Simulation summary

Crystal	Space group	Theory	Remark	Result	experimental value
NaHF2 (sodium hydrogen fluoride)	R-3m	r²SCAN	without LO-TO splitting	highest phonon wavenumber at q = 0 (without LO–TO splitting) 1425 cm-1	highest zone-centre phonon 1500 cm⁻¹ (A2u, HF2 asymmetric stretch, broad band, vibrational and neutron spectroscopy)
Sr3PBr3	I4_132	r2SCAN+rVV10	-	maximum phonon frequency 277 cm-1; maximum ω_LO(Γ) 277 cm-1; mean phonon frequency 120 cm-1; first-moment Debye temperature 230 K; largest gap in the phonon spectrum 52 cm-1; ZPE 22.3 meV atom⁻¹	-